Computed values

- C8H13NO7 (P-1): r2SCAN+rVV10 shifted to the HSE06 gap photon energy at which the direct absorption coefficient reaches 1 μm⁻¹ 4.85 eV, calculated absorption edge offset above E_g 0.52 eV, photon energy at which the direct absorption coefficient reaches 10 μm⁻¹ 5.38 eV, linear absorption coefficient (direct transitions, 589 nm) 0.00 per μm, photovoltaic efficiency limit of a 0.5 μm film from direct optical transitions 0.0 %
- Mo2FeCsO8 (P-3): r2SCAN+U shifted to the HSE06 gap photon energy at which the direct absorption coefficient reaches 1 μm⁻¹ 4.09 eV, calculated absorption edge offset above E_g 0.13 eV, photon energy at which the direct absorption coefficient reaches 10 μm⁻¹ 4.42 eV, linear absorption coefficient (direct transitions, 589 nm) 0.00 per μm, photovoltaic efficiency limit of a 0.5 μm film from direct optical transitions 0.0 %
- PtZnY2O6 (P21/c): r2SCAN shifted to the HSE06 gap photon energy at which the direct absorption coefficient reaches 1 μm⁻¹ 3.96 eV, calculated absorption edge offset above E_g 0.42 eV, photon energy at which the direct absorption coefficient reaches 10 μm⁻¹ 4.32 eV, linear absorption coefficient (direct transitions, 589 nm) 0.00 per μm, photovoltaic efficiency limit of a 0.5 μm film from direct optical transitions 0.2 %
- C15H18Cl2O3 (P-1): r2SCAN+rVV10 shifted to the HSE06 gap photon energy at which the direct absorption coefficient reaches 1 μm⁻¹ 5.20 eV, calculated absorption edge offset above E_g 0.03 eV, photon energy at which the direct absorption coefficient reaches 10 μm⁻¹ 5.28 eV, linear absorption coefficient (direct transitions, 589 nm) 0.00 per μm, photovoltaic efficiency limit of a 0.5 μm film from direct optical transitions 0.0 %